First-principles data

Crystal  System  Method  Remark  Combined adsorption energy E_ads of both molecules in the pre-reaction complex (negative if favourable) [eV]  Overall reaction energy (isolated reactants to isolated products) [eV]  ΔE_rxn (separated reactants → separated products, best site found) [eV]  Final-state energy relative to the separated reactants (products still adsorbed) [eV]
β-Si3N4(0001) with 6.0 NH and 6.0 Si-H per nm²  etch step (*N)2(*NH)SiH + HF(g) + NH3(g) → (*N)(*NH)SiHF + *NH + NH3(g) (HF breaking the Si-N back bond (to *N), with NH3 as the proton's relay), computational cell spanning 1.50 nm² in the surface plane  r2SCAN+rVV10  not checked against measurements  -1.18  -0.09  -0.52  -0.42